First-principles data

Q: What does HSE06 on r²SCAN geometries give for the 24 Ga atoms in amorphous InGaZnO4 (cooled at 270 K/ps) (defect-free, quenched sample 8) (remark: such values missed their lab check; a learned potential made the glass)?
A: The mean absolute C_Q(⁷¹Ga) (all sites) is 17.4 MHz, the mean absolute value of C_Q (eQV_zz/h) for ⁷¹Ga in the 17 GaO4 units is 17.3 MHz and the mean absolute value of C_Q (eQV_zz/h) for ⁷¹Ga in the 6 GaO5 units is 19.4 MHz.